DFT results

[PBE+D3(BJ)] willemite-II Si3N4, Ga_Si, 1 in every 12 substituted (remark: doubtful): total spin moment m_s of the cell = 0.010 μ_B, maximum atom-resolved spin moment = 0.001 μ_B
[GGA-PBEsol] HfGe2SiO8 in No. 65, N_O (next to 2 Ge and 1 Hf), 12.5% N doping: total spin moment m_s of the cell = 1 μ_B
[PBEsol+D3] wurtzite AlN in P63mc, neutral N interstitial, under -0.5% of biaxial strain in the (0001) plane, 36-atom cell: total spin moment m_s of the cell = 1 μ_B, maximum atom-resolved spin moment = 0.586 μ_B
[GGA-PBE] Al3As2Sb in P3m1, neutral As vacancy (site 1 of 4), 36-atom cell (remark: doubtful): total spin moment m_s of the cell = 0.251 μ_B, maximum atom-resolved spin moment = 0.016 μ_B
[GGA-PBE] Mg2Zn3O5 in No. 160, N_O (site 4 of 5), 20% N doping (remark: doubtful): total spin moment m_s of the cell = 0.177 μ_B, maximum atom-resolved spin moment = 0.083 μ_B
[PBE+D3(BJ)] Mo2SSe3 in No. 156, Nb_Mo (next to 6 Se), 1 in every 8 substituted (remark: doubtful): total spin moment m_s of the cell = 0.453 μ_B, maximum atom-resolved spin moment = 0.081 μ_B
[PBE+D3(BJ)] WMo3S5Se3 in No. 6, Cl_Se (next to 3 Mo), 1 in every 6 substituted (remark: doubtful): total spin moment m_s of the cell = 0.217 μ_B, maximum atom-resolved spin moment = 0.048 μ_B
[GGA-PBE] SrMg2FeH8 in No. 164, neutral Fe_Mg, 36-atom host supercell: total spin moment m_s of the cell = 4 μ_B